DFT results

According to rev-vdW-DF2//r²SCAN+rVV10, a full inhibitor layer of butyl(dimethylamino)dimethylsilane (bound by SiMe2(nBu)(NMe2) → SiC8H20N* + ½ H2) on clean (0001) facet of Ru (1.57 nm² cell, 1.9 molecules per nm²) (remark: r2SCAN+rVV10 missed its lab check on layers' densities and losses) has a mean reaction energy per molecule of -1.23 eV and a reaction energy of putting back the most weakly held molecule of -0.95 eV.

At the rev-vdW-DF2//r²SCAN+rVV10 level, a full inhibitor layer of trimethoxy(phenyl)silane (bound by SiPh(OMe)3 + H* → SiC8H11O2* + CH4O) on amorphous SiO$_2$ with 4.1 OH/nm² (1.45 nm² cell, 2.1 molecules per nm²) (remark: r2SCAN+rVV10 missed its lab check on layers' densities and losses; one patch of a glass that a learned potential made; the slab has a lower form; this layer may not form) shows a mean reaction energy per molecule of -0.69 eV and a reaction energy of putting back the most weakly held molecule of -0.89 eV.

At the optB88-vdW//r²SCAN+rVV10 level, a full inhibitor layer of (diethylamino)trimethylsilane (bound by SiMe3(NEt2) + H* → SiC3H9* + C4H11N) on amorphous HfO2 with 6.7 OH per nm² (1.19 nm² cell, 2.5 molecules per nm²) (remark: r2SCAN+rVV10 missed its lab check on layers' densities and losses; one patch of a glass that a learned potential made) shows a mean reaction energy per molecule of -1.01 eV and a reaction energy of putting back the most weakly held molecule of -0.85 eV.

At the rev-vdW-DF2//r²SCAN+rVV10 level, a full inhibitor layer of butyl(dimethylamino)dimethylsilane (bound by SiMe2(nBu)(NMe2) → SiC8H20N* + ½ H2) on bare Mo(110) (1.54 nm² cell, 2.0 molecules per nm²) (remark: r2SCAN+rVV10 missed its lab check on layers' densities and losses) shows a mean reaction energy per molecule of -1.32 eV and a reaction energy of putting back the most weakly held molecule of -0.79 eV.

According to r²SCAN+rVV10, a full inhibitor layer of acetylacetone (enol) (bound by Hacac + OH* → C5H7O2* + H2O) on amorphous Al$_2$O$_3$ with 7.2 OH/nm² (1.11 nm² cell, 3.6 molecules per nm²) (remark: this method missed its lab check on layers' densities and losses; one patch of a glass that a learned potential made; the slab has a lower form) has a mean reaction energy per molecule of -0.31 eV and a reaction energy of putting back the most weakly held molecule of 0.06 eV.

According to ωB97M-V//r²SCAN+rVV10, a full inhibitor layer of pyrrole (bound by pyrrole → C4H4N* + H*, opening a bond of the surface) on a-Si$_3$N$_4$ with 4.3 NH$_2$/nm² and 4.3 NH/nm² (1.16 nm² cell, 1.7 molecules per nm²) (remark: r2SCAN+rVV10 missed its lab check on layers' densities and losses; one more molecule would fit; one patch of a glass that a learned potential made; sensitive to the site; the slab has a lower form; this layer may not form) has a mean reaction energy per molecule of -1.60 eV and a reaction energy of putting back the most weakly held molecule of -1.18 eV.

According to RPBE//r²SCAN+rVV10, a full inhibitor layer of thiophene (bound by thiophene → C4H3S* + ½ H2) on clean (111) facet of Cu (1.48 nm² cell, 4.7 molecules per nm²) (remark: r2SCAN+rVV10 missed its lab check on layers' densities and losses; the full layer is unfavourable at 200 °C and 100 Pa) has a mean reaction energy per molecule of 1.26 eV and a reaction energy of putting back the most weakly held molecule of 1.80 eV.

At the RPBE//r²SCAN+rVV10 level, a full inhibitor layer of hexanethiol (bound by HexSH → C6H13S* + ½ H2) on bare W(110) (1.48 nm² cell, 6.1 molecules per nm²) (remark: r2SCAN+rVV10 missed its lab check on layers' densities and losses) shows a mean reaction energy per molecule of -0.88 eV and a reaction energy of putting back the most weakly held molecule of 0.48 eV.